## Ge2HfTiO6 (space group R3m), (11-20)-oriented surface, film thickness 5.6 Å
hybrid DFT (HSE06) results
mean distance to the nearest neighbour: 1.820 Å
distance between the film's outermost nuclei: 6.891 Å
shortest distance between two atoms: 1.753 Å

## Co6ScGe6 (space group P6/mmm), (10-11)-oriented surface, film thickness 11.3 Å
DFT (r2SCAN) results
mean distance to the nearest neighbour: 2.390 Å
distance between the film's outermost nuclei: 10.29 Å
shortest distance between two atoms: 2.268 Å

## Ti6C3O2 (space group C2/m), (110)-oriented surface, film thickness 4.3 Å
DFT (r2SCAN) results
mean distance to the nearest neighbour: 2.012 Å
distance between the film's outermost nuclei: 3.281 Å
shortest distance between two atoms: 1.968 Å

## Ta2Nb (space group I4/mmm), (100) surface, 8.2 Å film
DFT (r2SCAN) results
mean distance to the nearest neighbour: 2.755 Å
distance between the film's outermost nuclei: 6.323 Å
shortest distance between two atoms: 2.707 Å

## Ta5Fe (space group P4/mmm), (110) surface, 9.0 Å film
DFT-PBEsol results
mean distance to the nearest neighbour: 2.625 Å
distance between the film's outermost nuclei: 6.765 Å
shortest distance between two atoms: 2.431 Å

## Al3Cu2Ag3 (space group R3m), (11-20)-oriented surface, film thickness 7.1 Å
DFT (r2SCAN) results
mean distance to the nearest neighbour: 2.592 Å
distance between the film's outermost nuclei: 5.692 Å
shortest distance between two atoms: 2.391 Å

## arsenopyrite-type rhodium diantimonide, (001)-oriented surface, film thickness 12.0 Å
DFT (r2SCAN) results
mean distance to the nearest neighbour: 2.582 Å
distance between the film's outermost nuclei: 10.10 Å
shortest distance between two atoms: 2.511 Å

## Al2Au4Sr3 (space group C2/m), (010)-oriented surface, film thickness 9.1 Å
DFT (r2SCAN) results
mean distance to the nearest neighbour: 2.725 Å
distance between the film's outermost nuclei: 6.924 Å
shortest distance between two atoms: 2.496 Å

## Pt2Co (space group I4/mmm), (110)-oriented surface, film thickness 5.7 Å
DFT (r2SCAN) results
mean distance to the nearest neighbour: 2.599 Å
distance between the film's outermost nuclei: 3.781 Å
shortest distance between two atoms: 2.569 Å

## Al4InAs4Sb (space group R3m), (11-20)-oriented surface, film thickness 8.3 Å
hybrid DFT (HSE06) results
mean distance to the nearest neighbour: 2.478 Å
distance between the film's outermost nuclei: 7.216 Å
shortest distance between two atoms: 2.422 Å

## Zr6C2O (space group Pnnm), (010) surface, 5.6 Å film
DFT (r2SCAN) results
mean distance to the nearest neighbour: 2.206 Å
distance between the film's outermost nuclei: 4.328 Å
shortest distance between two atoms: 2.141 Å

## SnGe4S2Se3 (space group R3m), (11-20)-oriented surface, film thickness 3.9 Å
DFT-PBEsol results
mean distance to the nearest neighbour: 2.507 Å
distance between the film's outermost nuclei: 2.317 Å
shortest distance between two atoms: 2.431 Å